First-principles data

formula	case	functional	remark	result
α-cristobalite SiO₂(101) slab with a surface F density of 4.9 atoms/nm²	F atom (in CF2; bonded to C; one of 2 alike) of reacted CF2 (turned into CF3 (with F from the slab, on Si)), coverage 0.61 per nm²	HSE06 ΔSCF on r2SCAN+rVV10 geometries	its lab check passed, but had no case like this; other products may be lower	F 1s core-level binding energy (CLBE, from the surface's pre-adsorption vacuum level, aligned to one measured peak) 693.70 eV
bare h-La₂O₃(0001)	F atom (bonded to 3 La of the surface; F-surface La 2.36 to 2.98 Å) of reacted XeF2 (split into Xe (on La) and 2 × F (on La)), coverage 0.83 per nm²	PBEsol ΔSCF on r2SCAN+rVV10 geometries	its lab check passed, but had no case like this; other products may be lower; a little less sure, as it converged slowly	F 1s core-level binding energy (CLBE, from the surface's pre-adsorption vacuum level, aligned to one measured peak) 688.24 eV
clean (0001) surface of β-Si₃N₄	F atom (in F4Mo; bonded to Mo; F-Mo 1.83 Å; one of 2 alike) of reacted MoF6 (split into F3Mo (on N) and 3 × F (on Si)), coverage 0.67 per nm²	PBEsol ΔSCF on r2SCAN+rVV10 geometries	its lab check passed, but had no case like this; the surface is metastable, as it has a lower form; other products may be lower; less sure, as electrons probably drifted into a level that the hole pulls down	F 1s core-level binding energy (CLBE, from the surface's pre-adsorption vacuum level, aligned to one measured peak) 691.12 eV
clean (1̄11)-oriented monoclinic ZrO₂ surface	F atom (bonded to B) of intact adsorbed BF3, coverage 0.75 per nm²	HSE06 ΔSCF on r2SCAN+rVV10 geometries	its lab check passed, but had no case like this	F 1s core-level binding energy (CLBE, from the surface's pre-adsorption vacuum level, aligned to one measured peak) 691.02 eV
bare monoclinic HfO2(001)	F atom (in F4Mo; bonded to Mo, and to 2 Hf of the surface) of reacted MoF6 (split into F4Mo (on Hf and O) and 2 × F (on Hf)), coverage 0.95 per nm²	PBEsol ΔSCF on r2SCAN+rVV10 geometries	its lab check passed, but had no case like this; the surface is metastable, as it has a lower form; other products may be lower	F 1s core-level binding energy (CLBE, from the surface's pre-adsorption vacuum level, aligned to one measured peak) 691.48 eV
clean MgO(100)	F atom (bonded to B) of intact adsorbed BF3, coverage 0.71 per nm²	PBEsol ΔSCF on r2SCAN+rVV10 geometries	its lab check passed, but had no case like this	F 1s core-level binding energy (CLBE, from the surface's pre-adsorption vacuum level, aligned to one measured peak) 690.82 eV
(100)-oriented orthorhombic Hf₀.₅Zr₀.₅O₂ on amorphous SiO₂	added F atom (bonded to 1 Zr at 2.15 Å and 1 Hf at 2.16 Å with an angle of 108°; 0.8 Å into the orthorhombic Hf0.5Zr0.5O2 from the interface) at an O vacancy with added 2 F (charge 0; 0.7 Å into the orthorhombic Hf0.5Zr0.5O2 from the interface) in a stack	PBEsol ΔSCF on HSE06 geometries	atoms' shifts narrowly missed their lab check; one small model of the interface; the alloy is an ordered stand-in	core-level F 1s binding energy (from the valence band maximum of orthorhombic Hf0.5Zr0.5O2, calibrated to one measured line) 683.47 eV
bare θ-TaN(0001), ending in Ta	F atom (in F4Mo; bonded to Mo, and to Ta of the surface; one of 2 alike) of reacted MoF6 (split into F4Mo (on Ta) and 2 × F (on Ta)), coverage 1.12 per nm²	PBEsol ΔSCF on r2SCAN+rVV10 geometries	its lab check passed, but had no case like this; the surface is metastable, as it has a lower form; other products may be lower	EB(F 1s) (EF = 0, calibrated to one experimental line) 685.11 eV
bare wurtzite ZnO(10-10)	F atom (in C5HF6O2; bonded to C; one of 6 alike) of reacted hexafluoroacetylacetone (enol) (split into C5HF6O2 (on Zn) and H (on O)), coverage 0.75 per nm²	HSE06 ΔSCF on r2SCAN+rVV10 geometries	its lab check passed, but had no case like this; other products may be lower	F 1s core-level binding energy (CLBE, from the surface's pre-adsorption vacuum level, aligned to one measured peak) 693.13 eV
bare W(110)	F atom (bonded to 3 W of the surface; one of 2 alike) of reacted SF4 (split into S (on W) and 4 × F (on W)), coverage 0.88 per nm²	RPBE ΔSCF on r2SCAN+rVV10 geometries	its lab check passed, but had no case like this; other products may be lower	EB(F 1s) (EF = 0, calibrated to one experimental line) 684.90 eV
a-HfO₂ on a-InGa₃Zn₂O₈	added F atom (bonded to 1 Ga at 1.92 Å and 1 In at 2.09 Å with an angle of 131°; 2.5 Å into the amorphous InGa3Zn2O8 from the interface) at an O vacancy with added 2 F (charge 0; 2.4 Å into the amorphous InGa3Zn2O8 from the interface) in a stack	PBEsol ΔSCF on HSE06 geometries	atoms' shifts narrowly missed their lab check; one small model of the interface	XPS binding energy of F 1s from the valence-band edge of amorphous InGa₃Zn₂O₈, with single-line calibration to experiment 683.51 eV
hydroxylated anatase TiO₂(001) at a terminal OH coverage of 4.7 nm⁻²	F atom (bonded to Ti of the surface; one of 2 alike) of reacted F2 (split into 2 × F (on Ti)), coverage 0.78 per nm²	r2SCAN ΔSCF on r2SCAN+rVV10 geometries	its lab check passed, but had no case like this; the real surface's full reconstruction is left out; other products may be lower	F 1s core-level binding energy (CLBE, from the surface's pre-adsorption vacuum level, aligned to one measured peak) 689.65 eV